Computed values

At the r²SCAN+U level, Cu2FeSc2RhO7 (R3m) shows a largest atomic magnetic moment of 3.75 μB, a magnetisation μ0M of 0.00 T and a FM stabilisation energy against the most favourable competing order of -260 meV per magnetic atom.